Calculated properties

PdVSiO5 in Cmme, No. 67 was studied in r2SCAN+U, where its magnetization M equals 0.00 μB/atom. Within HSE, NaMnAs in P4/nmm is found to have a max. atomic moment of 4.25 μ_B, a magnetization of 0.00 T and an energy of the lowest non-ferromagnetic order relative to the ferromagnetic state of -350 meV per magnetic atom. Measurements on it find an ordered moment of 4.01 μB (PbFCl type, for Mn, extrapolated to 0 K). Within r²SCAN, Gd2Re2Si2C in C2/m, No. 12 is found to have a max. atomic moment of 7.01 μ_B, a magnetization of 0.00 T, a magnitude of the spin polarisation of the Fermi-level density of states of 0.0 % and an energy of the lowest non-ferromagnetic order relative to the ferromagnetic state of -1 meV per magnetic atom. AgFeCl6 in P-1, No. 2 was studied in r2SCAN+rVV10, where its theoretical density equals 3.31 g/cm^3, its decomposition energy (negative if stable) equals 51 meV per atom and its cohesion energy equals 2.76 eV atom⁻¹.